Computed values

compound & symmetry & functional & result \\
\hline
monoclinic Pd₄Sr₄O₁₁ & Pm & r2SCAN meta-GGA & G-modulus 53.4 GPa; elastic modulus 141 GPa; Poisson ratio 0.33; density 6.38 g/cc; B 134 GPa; AU 0.46 \\
monoclinic In₈Pt₃La₃ & C2/m & r2SCAN meta-GGA & 5d-projected local density of states at the Fermi level per eV per lanthanum atom 0.63; 4f-projected local density of states at the Fermi level per eV per lanthanum atom 0.088; 5d-projected local density of states at the Fermi level per eV per platinum atom 0.21; 5s-projected local density of states at the Fermi level per eV per indium atom 0.040; 5p-projected local density of states at the Fermi level per eV per indium atom 0.28 \\
UO2(H3PO2)(H2PO2)2 & P212121 & r2SCAN meta-GGA & C11 29.5 GPa; C12 5.6 GPa; C13 4.2 GPa; C22 37.1 GPa; C23 16.0 GPa; C33 32.2 GPa \\
tetragonal Sn₄MoNb & I4/mcm & r2SCAN meta-GGA & heat of formation 0.0 eV/atom \\